Simulation summary

DFT-r2SCAN run on CaLa3Al8 (R3m) finished: elastic constant (C11) = 128 GPa, elastic constant (C12) = 35.8 GPa, elastic constant (C13) = 37.3 GPa, elastic constant (C33) = 129 GPa, elastic constant (C44) = 47.9 GPa, elastic constant (C14) = 4.2 GPa
DFT-r2SCAN run on KPr(SeO4)2 (P21/c) finished: elastic constant (C46) = -2.7 GPa
DFT-r2SCAN run on Ag4ZnIn2 (C2/m) finished: elastic constant (C46) = 4.4 GPa
r2SCAN+rVV10 run on SnF2 (Cc) (remark: elastically unstable) finished: elastic constant (C46) = -7.6 GPa
DFT-r2SCAN run on PdAuV2S4 (P-3m1) finished: elastic constant (C11) = 125 GPa, elastic constant (C12) = 15.8 GPa, elastic constant (C13) = 61.5 GPa, elastic constant (C33) = 422 GPa, elastic constant (C44) = 31.0 GPa, elastic constant (C14) = 0.2 GPa
DFT-r2SCAN run on YMoRu (Imma) finished: elastic constant (C11) = 223 GPa, elastic constant (C12) = 112 GPa, elastic constant (C13) = 168 GPa, elastic constant (C22) = 263 GPa, elastic constant (C23) = 106 GPa, elastic constant (C33) = 215 GPa
DFT-r2SCAN run on ScRh3Zn2 (P-3m1) finished: elastic constant (C11) = 285 GPa, elastic constant (C12) = 128 GPa, elastic constant (C13) = 115 GPa, elastic constant (C33) = 301 GPa, elastic constant (C44) = 65.0 GPa, elastic constant (C14) = 15.6 GPa
DFT-r2SCAN run on RhIr2Pd (R-3m) finished: elastic constant (C11) = 542 GPa, elastic constant (C12) = 211 GPa, elastic constant (C13) = 167 GPa, elastic constant (C33) = 541 GPa, elastic constant (C44) = 131 GPa, elastic constant (C14) = 32.6 GPa
DFT-r2SCAN run on SrIrAl2 (Cmcm) finished: elastic constant (C44) = 29.3 GPa, elastic constant (C55) = 68.0 GPa, elastic constant (C66) = 21.7 GPa
DFT-r2SCAN run on Pd8Ge2Bi (C2/m) finished: elastic constant (C44) = 56.4 GPa, elastic constant (C55) = 27.5 GPa, elastic constant (C66) = 62.9 GPa, elastic constant (C15) = -10.8 GPa, elastic constant (C25) = 3.8 GPa, elastic constant (C35) = -4.0 GPa
DFT-r2SCAN run on Ta4Nb3W2 (C2/m) finished: elastic constant (C11) = 285 GPa, elastic constant (C12) = 166 GPa, elastic constant (C13) = 178 GPa, elastic constant (C22) = 307 GPa, elastic constant (C23) = 173 GPa, elastic constant (C33) = 296 GPa
r2SCAN+U run on La2MnRhO6 (C2/m) finished: elastic constant (C46) = -23.0 GPa
DFT-r2SCAN run on pyrochlore Eu2Ti2O7 finished: elastic constant (C11) = 328 GPa, elastic constant (C12) = 123 GPa, elastic constant (C44) = 103 GPa
DFT-r2SCAN run on Sr3Cu2Fe2O5S2 (I4/mmm) finished: elastic constant (C11) = 185 GPa, elastic constant (C12) = 106 GPa, elastic constant (C13) = 67.5 GPa, elastic constant (C33) = 129 GPa, elastic constant (C44) = 56.2 GPa, elastic constant (C66) = 77.8 GPa
r2SCAN+rVV10 run on CuCdCl4·4H2O (P-1) finished: elastic constant (C45) = -0.7 GPa, elastic constant (C46) = 0.5 GPa, elastic constant (C56) = 0.2 GPa
DFT-r2SCAN run on Cd2(SO4)(OH)2 (C2/c) finished: elastic constant (C44) = 29.9 GPa, elastic constant (C55) = 24.6 GPa, elastic constant (C66) = 24.4 GPa, elastic constant (C15) = 7.3 GPa, elastic constant (C25) = -3.9 GPa, elastic constant (C35) = 13.1 GPa